crystal; space group; case; method; volume [A^3/atom]
ordered Sn0.2Si0.3Ge0.5; #119; -2.4% biaxial strain in the (001) plane; GGA-PBEsol; 23.2
CdGeSb2Te5; P3m1; -2.25% biaxial strain in the (0001) plane; rev-vdW-DF2; 29.7